Task: estimate the r2SCAN+U result for Gd₂Ru₂O₇ (gadolinium ruthenium oxide) (space group No. 227).
Answer: bulk elastic modulus 205 GPa

Q: What does r²SCAN give for the (100) InBiSrBaO₆ surface (space group No. 216) (remark: perhaps lowered by a distortion)?
A: The γ_surf is 1.03 J m⁻².

Q: What does optB86b-vdW give for Hf₃Te₂ (hafnium telluride) (space group No. 139)?
A: The total magnetic moment per atom is 0.00 μB per atom.

Q: What does HSE give for TlAgS (thallium silver sulfide) (space group No. 62)?
A: The p-type Fermi surface complexity factor calculated with the HSE06 hybrid functional is 3.0, the minimum effective mass of holes over all directions at the HSE06 level is 0.54 m_0, the maximum effective mass of holes over all directions with the HSE06 hybrid functional is 1.09 m_0, the min[E_VB1(k) − E_VB2(k)] for the top two valence bands near the VBM (HSE06) is 0.13 eV, the assured hole Fermi surface complexity factor (HSE06) is 2.7 and the assured hole density-of-states effective mass (HSE06) is 1.42 m_0.

Q: What does r²SCAN give for the (112) surface of NiRhGe (space group Pnma) (no spin)?
A: The workfunction is 4.83 eV.

Q: What does r²SCAN give for a neutral W-site vacancy in Bi₂W₂O₉ (bismuth tungsten oxide) (space group No. 60)?
A: The total magnetic moment difference (cell with one vacancy minus perfect cell) is 0.00 μ_B.

Q: What does r²SCAN give for the (310) surface of BaZn2O3 (space group Cmc21)?
A: The γ_surf is 0.90 J m⁻².

Task: estimate the HSE result for Sn₆SiO₈ (space group No. 216).
Answer: calculated VBM–CBM gap 2.07 eV

Q: What does r²SCAN give for the (110) surface plane of Y₃TlN (yttrium thallium nitride) (space group No. 221)?
A: The γ_surf is 1.39 J m⁻².

Task: estimate the r2SCAN+rVV10 result for ordered Mg₀.₂₅Cd₀.₇₅S (space group No. 215) (remark: no self-trapped carrier was found).
Answer: self-trapped hole (STH) binding energy 0.00 eV

Task: estimate the r²SCAN result for the (001) intermetallic MnCu₅ surface (space group No. 12).
Answer: molecular CH₄ adsorption energy (DFT, r2SCAN) -0.07 eV

Q: What does r2SCAN+rVV10 give for rhombohedral Sb (space group R-3m)?
A: The mass density is 6.59 g cm⁻³, the energy above the lowest-energy combination of other phases is 0 meV/atom, the cohesive energy (E_coh) is 2.80 eV/atom and the DOS at EF is 0.07 per eV per atom.
In experiments on it, the density is 6.691 g/cm³ (at STP) and the cohesive energy is 264.4 kJ/mol.

Q: What does r2SCAN+U with 4 eV on Fe give for the (100) surface plane of jacobsite (Fe₂MnO₄) (on: anion, u: Fe 4)?
A: The H adsorption energy at an anion site is -1.44 eV.

Q: What does HSE give for InP3O9 (space group Cc)?
A: The electron complexity factor (HSE06) is 1, the me* (HSE06, lightest direction) is 0.57 m_0, the me* (HSE06, heaviest direction) is 0.63 m_0, the smallest HSE06-calculated vertical energy difference between the electron band and the next band near the CB edge is 1.36 eV, the assured n-type complexity factor calculated with the HSE06 hybrid functional is 1 and the assured conduction-band density of states effective mass at the HSE06 level is 0.59 m_0.

Task: estimate the r²SCAN result for calcite-type InBO3 (space group R-3c).
Answer: orientationally averaged coefficient of linear thermal expansion αL at 300 K from fully quasiharmonic r²SCAN calculations 5.0 ppm/°C, r²SCAN fraction of the positive part of CTE(300 K) compensated by modes with γi < 0 0.00 %, r²SCAN coefficient of thermal expansion along the direction of lowest expansion at 300 K 1.2 ppm/°C and maximum coefficient of linear thermal expansion in any direction at 300 K (r2SCAN) 12.3 ppm/°C

Task: estimate the r2SCAN+rVV10, against HSE06's band edges result for interstitial Ni in ordered CdTe₀.₈₇₅Se₀.₁₂₅ (space group No. 216).
Answer: donor depth below Ec 0.34 eV and distance of the deepest charge transition level from the closer band edge 0.34 eV

Q: What does HSE give for La₃SnO₆ (lanthanum tin oxide) (space group No. 148)?
A: The calculated VBM–CBM gap is 3.26 eV.

Q: What does r²SCAN give for Lu2MgSe4 (space group Fd-3m)?
A: The mass density is 6.10 g cm⁻³, the energy above the lowest-energy combination of other phases is -9 meV/atom and the cohesive energy (E_coh) is 4.85 eV/atom.

Task: estimate the HSE result for Ba₃SeO₆ (space group No. 12).
Answer: calculated VBM–CBM gap 4.55 eV

Q: What does HSE06 with spin-orbit coupling give for PbSe2 (space group I4/mcm)?
A: The calculated VBM–CBM gap is 0.00 eV.

Q: What does r²SCAN give for NaCl-type ScS?
A: The mass density is 3.62 g cm⁻³, the energy above the lowest-energy combination of other phases is 15 meV/atom, the cohesive energy (E_coh) is 5.58 eV/atom and the DOS at EF is 0.51 per eV per atom.
As measured, ScS (Fm-3m) has a density of 3.59 g/cm³ (pycnometry).

Q: What does r2SCAN+rVV10 give for the (0001) surface plane of Bi₂Mg₄O₉ (bismuth magnesium oxide) (space group No. 165)?
A: The semilocal electron affinity χ = E_vac − EC is 4.23 eV and the depth of the valence band maximum below the vacuum level in semilocal DFT is 6.10 eV.

Task: estimate the r2SCAN+rVV10 result for Hf₂TiC₂ (hafnium titanium carbide) (space group No. 70).
Answer: enthalpy of formation -0.92 eV/atom

Q: What does r2SCAN+rVV10 give for Cs₃Mo₁₅Te₁₇ (cesium molybdenum telluride) (space group No. 176)?
A: The calculated VBM–CBM gap is 0.00 eV.

Q: What does a learned potential, at 300 K with vibrations, on a structure that the potential relaxed and DFT didn't give for Ti₂V₃C₄ (titanium vanadium carbide) (space group No. 12)?
A: The volume at 300 K from a machine-learned potential including vibrational effects is 10.29 Å3/atom.

Task: estimate the r2SCAN+rVV10 result for Ac₄InTe₃ (actinium indium telluride) (space group No. 221).
Answer: modulus of elasticity in shear 27 GPa and elastic modulus 68 GPa

Task: estimate the r²SCAN result for Ti₆C₅ (titanium carbide) (space group No. 12).
Answer: enthalpy of formation -0.93 eV/atom

Q: What does r2SCAN+rVV10 give for a neutral La vacancy in La5AgSe8 (space group I-4)?
A: The total magnetic moment difference (cell with one vacancy minus perfect cell) is 1 μ_B.

Q: What does GGA-PBEsol give for the (100) surface plane of Ti₇TaN₈ (titanium tantalum nitride) (space group No. 225)?
A: The γ_surf is 1.51 J m⁻².

Q: What does r2SCAN+rVV10 give for InGaTe₃ (indium gallium telluride) (space group No. 9)?
A: The total magnetic moment per atom is 0.00 μB per atom.

Q: What does r²SCAN give for Mg₁₆Co₁₅PdGe₁₆ (magnesium cobalt palladium germanide) (space group No. 121) (remark: the magnetic order is undecided)?
A: The maximum atomic magnetic moment μ_max is 0.78 μ_B, the μ0M is 0.03 T and the absolute spin polarisation at the Fermi level is 3 %.

Q: What does DD-r2SCANH with spin-orbit coupling give for CsLa₂CuSe₄ (cesium lanthanum copper selenide) (space group No. 63)?
A: The calculated VBM–CBM gap is 2.13 eV.